DFT results

compound & system & theory & remark & optical (vertical) defect level for charge +1 → +2, referenced to the valence band edge of Al$_{0.25}$Ga$_{0.75}$N [eV] & reorganisation energy released in charge state +2 after vertical charge transition from +1 [eV] & mass-weighted distortion ΔQ (+2/+1) [amu^½ Å] \\
\hline
O vacancy near the interface of a SiO$_{2}$ layer on the polar faces of Al$_{0.25}$Ga$_{0.75}$N & 4.7 Å into the amorphous SiO2 from interface 2, the N face, (000-1), of Al0.25Ga0.75N against SiO2, at a site bonded to 2 Si & hybrid DFT (HSE06) & one site in one model; a metastable level; its rebonding leaves an atom further out short of a bond; this method missed its lab check & 0.32 & 1.97 & 4.5 \\